crystal; system; functional; remark; log10 θ_eq of the intact molecule at 250 °C, neglecting reactions
clean Ru(0001) surface; "tetrakis(dimethylamido)hafnium adsorbed on a full inhibitor layer of diethyl disulfide (bound by Et2S2 → 2 C2H5S*; 2.5 per nm²), less one molecule per cell,, 1.57 nm² slab cell, gas phase at 10 Pa"; transition-state theory on rev-vdW-DF2//r2SCAN+rVV10; "not checked against measurements; with estimated vibrations"; -10.4